Computed values

| crystal | symmetry | theory | density [g cm⁻³] | average nearest-neighbor distance [angstrom] | a [angstrom] | lattice parameter b [angstrom] | cell length c [angstrom] | average distance from the Sb site to its 4 nearest neighbors [angstrom] |
|---|---|---|---|---|---|---|---|---|
| AlGa3Sb4 | Pmm2, #25 | r2SCAN | 5.177 | 2.657 | 4.347 | 8.699 | 6.134 | 2.661 |